{"formula": "ZrCp(NMe2)3 adsorbed on bare Cu2O(111)", "case": "coverage 0.81 per nm², intact", "xc": "r2SCAN+rVV10", "remark": "partly dissociated, with a bond stretched by over 18%; distant slab atoms move, so it may depend on the cell's size; the surface is metastable, as it has a lower form", "adsorbate charge state from Bader charge analysis (net charge, electron gain negative) [e]": 0.17, "E_vac(after adsorption) − E_vac(before adsorption) [eV]": -1.28}